Crystal, Symmetry, Case, Method, Remark, Result
RuO4 on 1 ML H-capped Si(110) (one H atop each top Si), -, "coverage 0.80 per nm², reacted: split into RuO3H (with H from the surface, on Si) and O (on Si), 1 Ru-O bond opened", ωB97M-V//r²SCAN+rVV10, not checked against measurements; other products may be lower, reactive adsorption energy from the gas (negative if exothermic) -7.85 eV
OH-terminated amorphous Ta2O5 (4.7 OH nm⁻²), -, "C atom (in C6H15O3Ti; bonded to 3 H and C; one of 4 alike) of the adsorbed product of the step O-Ti(OiPr)3* + H2O → O-Ti(OH)(OiPr)2* + iPrOH (earlier: Ti(OiPr)4 binds at O-H and loses OiPr as iPrOH), adsorbed at a surface density of 0.79 × 10¹⁴ per cm²", r²SCAN on r²SCAN+rVV10 geometries, "one small patch, and a learned potential made the glass; the surface is metastable, as it has a lower form; the product may have lower forms", Q_Bader of C (ground state) 0.00 e; Bader charge of C with the core hole (hole charge included) -1.11 e; adsorbate's uptake of Bader electrons in response to core ionisation (overstates the charge transfer) 0.08; initial-state ΔBE(C 1s) range across like atoms (max − min) 0.24 eV
"C2H6 on a Ge(100)-(2×1) slab whose dimers each hold one OH and one H, with all OH on the same side of the row", -, "coverage 0.78 × 10¹⁴ cm⁻², molecular state", RPBE-D3//r²SCAN+rVV10, not checked against measurements, "E_slab+ads − E_slab − E_ads,free -0.20 eV"
amorphous In-Ga-Zn-O (In:Ga:Zn = 10:1:1), -, "Zn atom (bonded to 4 O; 3.70 Å from the defect) at an O vacancy holding two H (charge 0; as two H on metals; the missing O was bonded to 2 In and 1 Ga; nearest metals In at 1.8 Å, In at 2.1 Å, Ga at 2.9 Å, In at 3.2 Å and In at 3.5 Å)", LAK on r²SCAN geometries, such values missed their lab check; a learned potential made the glass, ⁶⁷Zn NQCC (C_Q) 17.6 MHz
Zn2SnO4 (P4122) with 12.5% Ti substitution for Sn (1.5×10²¹ cm⁻³), -, "periodic dopants in the neutral charge state, lattice vectors of the r2SCAN-relaxed undoped host, spin-orbit effects omitted", HSE06 on r²SCAN geometries, this method missed its lab check; other states lie between the host-like edges, calculated doping-induced band gap change between the host-like band edges 0.159 eV
hexagonal lanthanum(III) oxide, -, "Sr–Y complex (SrLa–YLa), charge 0, spin 1/2, about C1 symmetry, nucleus: O with 1 Y at 2.42 Å, 1 O at 2.49 Å, 3 La at 2.66 to 2.93 Å and 1 Sr at 2.72 Å, with the most spin", r²SCAN on HSE06 geometries, "a lower, rearranged state exists; in a test radical the isotropic part was over 25% off the all-electron value", a_iso(¹⁷O) -74.9 MHz; anisotropic ¹⁷O hyperfine coupling constant b (A∥ = a + 2b) -81.9 MHz
zinc-blende gallium(III) arsenide, -, "Nb at the Ga position (NbGa), most stable geometry for each charge state", hybrid DFT (HSE06), -, "(0/+1) donor level above the valence band 0.27 eV; pressure dependence of the (+1/0) level above E_V, d(E_T − E_V)/dP -5 meV/GPa; d[E_C − ε(+1/0)]/dP 122 meV/GPa"
polar orthorhombic (Pca21) Hf0.5Zr0.5O2 with La on 3.12% of the cation sites and P on 3.12% of the cation sites, -, "stress-free, one quasi-random Hf15Zr15LaPO64 cell", DFT (PBEsol), -, "mean static dielectric constant at fixed strain 25.4; ε_a at fixed strain (static, long axis) 21.8; strain-clamped static dielectric constant ε_bb 27.5; static dielectric constant parallel to the polarization axis c at constant strain 26.8"
amorphous oxide of Ga and Zn in the atomic ratio 1:2, -, "Zn atom (with a share of the trapped electrons; neighbours O at 1.90, 1.99 and 2.29 Å; nearest metal Zn at 2.40 Å; 1.69 Å from the defect) at an O vacancy (charge 0; the missing O was bonded to 1 Ga and 3 Zn; nearest metals Zn at 1.7 Å, Zn at 1.8 Å, Zn at 1.9 Å, Ga at 3.0 Å and Zn at 3.2 Å)", HSE06 ΔSCF on r²SCAN geometries, not checked against measurements; a learned potential made the glass; includes a lasting rearrangement of the glass, core-electron binding energy shift ΔCEBE of Zn 2p from the Zn mean in the defect-free film -0.11 eV
amorphous In-Ga-Zn-O (In:Ga:Zn = 2:3:1), -, "Zn atom (neighbours O at 2.02, 2.06, 2.08 and 2.18 Å; H at 1.69 Å; nearest metal In at 3.21 Å; 1.69 Å from the defect) at an O vacancy holding one H (charge -1; as H on metal; the missing O was bonded to 1 In, 1 Ga and 1 Zn; nearest metals In at 1.8 Å, Zn at 2.1 Å, Ga at 2.3 Å, In at 3.2 Å and In at 3.3 Å)", HSE06 on r²SCAN geometries, "such values missed their lab check; a learned potential made the glass; it may ionize in a larger cell; metals trap two of the electrons, and in HSE06 such forms are almost never as stable as charge +1; includes a lasting rearrangement of the glass; the sign means little, as η is near 1", ⁶⁷Zn NQCC (C_Q) 18.1 MHz; electric-field-gradient (EFG) asymmetry η 0.99
Co, P63/mmc, "under a constant hydrostatic pressure of 8 GPa, in tension along [0001], other stresses relaxed, stress and strain counted from the hydrostatic state", RPBE, past the first instability in PBEsol, true stress at 27.5% tensile strain 40.1 GPa; true stress at 30% tensile strain 40.1 GPa; true stress at 32.5% tensile strain 40.1 GPa; true stress at 35% tensile strain 39.8 GPa; true stress at 37.5% tensile strain 39.3 GPa
4H-silicon carbide, P63mc, "P–H complex (P_{C}–H_{i}), C k-site, spin moment 0 μB at q = +2, 1 μB at q = +1, not the ground-state structure at q = +1 but a metastable one", DD-r²SCAN, one charge is never the lowest (negative U); it has rearranged away from the named sites; the pair isn't bound at some charges, ΔQ (+2/+1) 1.32 amu^½ Å; maximum displacement of any atom between the q = +2 and q = +1 geometries 0.47 Å
Ta(110) (clean surface), -, "surface Ta atom (bonded to 10 Ta, and to N and F of the adsorbate; 0.2 Å above the adsorbate-free surface's top heavy atom) beside reacted NF3 (split into N (on Ta) and 3 × F (on Ta)), adsorbed at a surface density of 0.81 × 10¹⁴ per cm²", RPBE ΔSCF on r²SCAN+rVV10 geometries, "its lab check passed, but had no case like this; other products may be lower", Ta 4f7/2 core-level binding energy relative to E_F (calibrated against one experimental peak) 22.39 eV; Ta 4f7/2 core-level shift with respect to the substrate line 0.83 eV
Ir(111) (clean), -, "band of the rock of CH3 bonded to C (mixed with the twist of CH2 bonded to C and Ir; twist of CH2 bonded to C and Zn; the highest in wavenumber of 3 such; 2 modes per cell) at the reacting site after the step ZnEt2 → ZnEt* + Et*, cell area 1.0 nm²", r²SCAN+rVV10, noisy force constants; the product may have lower forms, assigned motion's contribution to the vibrational band 45 %
amorphous In-Ga-Zn-O (In:Ga:Zn = 4:1:1), -, "In atom (neighbours O at 2.08, 2.08, 2.12, 2.13 and 2.34 Å; nearest metal In at 2.94 Å; 2.32 Å from the defect) at an O vacancy (charge +2; the missing O was bonded to 3 In; nearest metals In at 2.3 Å, In at 2.4 Å, In at 2.8 Å, In at 3.6 Å and In at 3.6 Å)", DFT (r2SCAN), "not checked against measurements; a learned potential made the glass; includes a lasting rearrangement of the glass; without the cell's charged background, about 0.2 eV higher per unit of positive charge; with the core hole its sign may differ", "initial-state contribution to the In 1s binding energy shift from the average over In atoms in the defect-free film 0.61 eV; In 1s binding energy shift in the initial-state approximation, relative to the same atom without the defect 0.71 eV"
zincite (zinc(II) oxide), -, "Cu–Zn complex (Cu_{Zn}–Zn_{i}), most stable geometry for each charge state", DFT (r2SCAN), not checked against measurements, "relaxation volume for q = +1, E_F at the VBM 16.2 Å³; relaxation volume (charge state +1, electron reservoir at the CBM) 17.9 Å³; ∂E^f/∂ε_biax, (001) plane, tensile ε > 0, q = +1, E_F = VBM -140 meV/%; rate of change of the formation energy with uniaxial-stress tensile strain along [100], q = +1, Fermi energy at the valence band edge, lowest value over orientations -42 meV/%; maximum strain derivative of the defect formation energy over orientations, uniaxial tension along [100], charge state +1, Fermi level at the VBM -26 meV/%"
ruthenium metal, P63/mmc, "vanadium atoms randomly occupying ruthenium lattice sites, N_defects/N_sites = 3.1/100", DFT (PBEsol), -, "r.m.s. atomic displacement √⟨u²⟩ relative to the lattice sites 0.01 Å; largest principal strain against the perfect crystal at equal volume, in any cell, uncertain by up to 2 points 0.1 %"
substitutional Ag on the Ni site at the Σ3 (111)[1-10] symmetric tilt grain boundary of CsCl-type NiAl, -, one solute per 0.57 nm² of boundary area, DFT (r2SCAN), not checked against measurements, "minimum segregation energy over all sites, relative to a substitutional site in bulk NiAl (negative if bound) -0.32 eV"
ordered Hf0.5Zr0.5O2, Pc, "Al–Ta complex (AlHf–TaHf), polar orthorhombic phase, alternating Hf/Zr (001) layers, charge state +1, S = 1/2, approximately C1 symmetry", hybrid DFT (HSE06), -, total spin population on the Al atoms -0.01 electrons; total spin population on the Hf atoms -0.01 electrons; total spin population on the O atoms 1.03 electrons; total spin population on the Ta atoms 0.00 electrons; total spin population on the Zr atoms -0.01 electrons
Si2Cl6* splitting into 2 SiCl3* on Si-terminated TaSi2(10-12) precovered with 7.9 Cl per nm², -, surface cell area 1.53 nm², harmonic transition-state theory on rev-vdW-DF2, "this method missed its lab check on clean surfaces' barriers; the barrier may be too high, as the path starts above the reactants' lowest state; the surface itself rearranges; counts from the reactant's rearranged layer; the top may be too high, as its layer is in a higher form than the reactant's; may include a further rebuilding of the surface; DFT didn't follow the whole path; may be too fast, as any rise to the separated fragments isn't counted", "log10 of the reactive sticking probability at 300 °C, assuming no blocking by the layer -25.6"
"amorphous Si2N2O surface bearing 1.7 NH2 groups, 3.4 OH groups and 3.4 NH groups per square nanometer", -, "etch step (*NH)2(*O)Si(OH) + HF(g) + HF(g) → (*NH)2SiF(OH) + *OH + HF(g) (HF breaking the Si-O back bond, with a second HF as the proton's relay), Si site with initial bond lengths Si-O 1.62, 1.66 Å and Si-N 1.70, 1.73 Å, breaking the 1.66 Å bond, 1.18 nm² cell", transition-state theory on r²SCAN+rVV10, "this method missed its lab check on barriers; a higher saddle may lie on the way; a lower path may exist; its edge-sharing tetrahedra may be unusually reactive; one patch of a glass that a learned potential made; one site of one small amorphous model; the surface is metastable, as it has a lower form", base-10 logarithm of the first-order rate constant in s⁻¹ for reaction of the adsorbed reactant at 25 °C -32.2; base-10 logarithm of the first-order rate constant in s⁻¹ for reaction of the adsorbed reactant at 250 °C -12.9; base-10 logarithm of the first-order rate constant in s⁻¹ for reaction of the adsorbed reactant at 600 °C -2.7
titanium disilicide, Cmcm, "free-standing [001] NW (diameter 1.23 nm), longitudinal transport at 300 K, one 30-atom Ti10Si20 unit per period", PBEsol on rescaled r²SCAN geometries, not checked against measurements, ballistic conductance at E − E_F = -0.2 eV 4.68 G₀; ballistic conductance at E − E_F = -0.1 eV 4.39 G₀; ballistic conductance at E − E_F = +0.1 eV 6.72 G₀; ballistic conductance at E − E_F = +0.2 eV 6.72 G₀
unmodified platinum (111), -, "ordered monolayer of the phosphonic acid C4H11O3P (R-PO(OH)2 → RPO3H* + ½ H2, R = butyl)", BEEF-vdW on rev-vdW-DF2 geometries, "this kind of calculation missed its lab check; at one density or more, includes a rearrangement of the surface", "energetically most favorable coverage on a per-molecule basis (out of 3.75, 4.28 and 5) 3.75 molecules/nm²"
α-cristobalite SiO2(101) with 4.9 single silanols per nm², -, "C atom (in C4H10O2Sb; bonded to 2 H, O and C; C-O 1.43 Å, C-C 1.51 Å) of the adsorbed product of the step O-H* + Sb(OEt)3 → O-Sb(OEt)2* + EtOH, coverage 0.61 per nm²", r²SCAN on r²SCAN+rVV10 geometries, "the product may have lower forms; less sure, as electrons probably drifted into a level that the hole pulls down", Bader charge of C with the core hole (hole charge included) -0.55 e; adsorbate's uptake of Bader electrons in response to core ionisation (overstates the charge transfer) 0.08
amorphous phase of In2O3, -, "reaction In-O + NH3 → In-NH2 + H-O of one molecule with one In-O bond, at one representative 2.16 Å In–O bond, attacked In coordinated by 6 O, leaving O by 4 In at 100°, 110° and 127° to that bond", transition-state theory on r²SCAN+rVV10, not checked against measurements; a learned potential made the glass; other bonds change too; may be several orders of magnitude too high; the search is unsure in glasses with a metal; no tunnelling or back reaction, "log₁₀ of the pseudo-first-order rate constant per bond in s⁻¹, in equilibrium with gas at 1 bar and 25 °C -39.6"
"hydroxylated monoclinic HfO2(-111), with 2.3 terminal OH and 2.3 bridging OH per nm²", -, "surface Hf atom (bonded to 6 O, and to O of the adsorbate; 1.8 Å below the adsorbate-free surface's top heavy atom) beside the adsorbed product of the step O-SiH2(NEt2)* + H2O → O-SiH2(OH)* + HNEt2 (earlier: SiH2(NEt2)2 binds at O-H and loses NEt2 as HNEt2), coverage 0.76 per nm²", HSE06 ΔSCF on r²SCAN+rVV10 geometries, "its lab check passed, but had no case like this; the product may have lower forms; less sure for a transition metal in a compound", Hf 4f7/2 core-level shift with respect to the substrate line 0.15 eV
theta-aluminium oxide, -, "vacancy–H complex (V_{O}–H_{i}), charge 0, spin 1/2, on the O site with 3 Al at a mean 1.79 Å, about Cs symmetry, nucleus: Al with 6 O at 1.85 to 2.00 Å, 3.25 Å from the atom with the most spin, mean of 2 alike", PBEsol on HSE06 geometries, this charge is never the stable one; the isotropic part lacks core polarization, ²⁷Al isotropic hyperfine coupling constant 21.4 MHz; ²⁷Al dipolar hyperfine coupling b (A_∥ = a_iso + 2b) 1.20 MHz
bare RuO2(110), -, "ordered monolayer of the carboxylic acid C19H38O2 (R-COOH → RCOO* + H*, R = octadecyl, H* on a surface anion), 3.4 molecules per nm², 2 per cell", BEEF-vdW on rev-vdW-DF2 geometries, not checked against measurements; r2SCAN+rVV10's magnetism here may be an artefact, work function of the surface without the monolayer 5.79 eV
interstitial H in amorphous In-Ga-Mg oxide (In:Ga:Mg = 1:1:1), -, "charge 0, with H bonded to Ga at 2.02 Å, Mg at 2.33 Å, and 1.90 Å from the nearest O", DFT (r2SCAN), a learned potential made the glass, net charge on H by Bader partitioning -0.16 e
copper, Fm-3m, "silver atoms randomly occupying copper lattice sites, c = 12.0/100 per lattice site, no phonons, direction-averaged", LDA + Kubo-Greenwood on PBEsol geometries, -, residual (zero-temperature) resistivity 0.95 μΩ-cm; specific residual resistivity of the defects ρ_0/c 0.079 μΩ cm per % of sites
interstitial O near the interface of amorphous HfO2 on amorphous InGa3Zn2O8, -, "0.1 Å into the amorphous HfO2 from interface 2, bonded to 1 In + 2 O at charge +2, bonded to 2 Ga + 1 In + 1 Zn at charge -2, Fermi level at the VBM of amorphous InGa3Zn2O8, against O2 molecules", DFT (r2SCAN), one site in one model; the defect moves or rebonds away from this site; not checked against measurements, defect formation energy in charge state 0 0.44 eV; defect formation energy in charge state -1 2.25 eV; defect formation energy in charge state -2 3.11 eV
near-interface Si vacancy at nitrided SiO2 on the polar faces of 4H-SiC, -, "1.3 Å into the 4H-SiC from interface 2, the C face, (000-1), of 4H-SiC against nitrided SiO2, at a site bonded to 2 C + 2 N", hybrid DFT (HSE06), one site in one model; the defect moves or rebonds away from this site; includes a wider rearrangement of the stack; not converged with the cell's size; this method missed its lab check; includes rebonding, ΔQ (+2/0) 13.8 amu^½ Å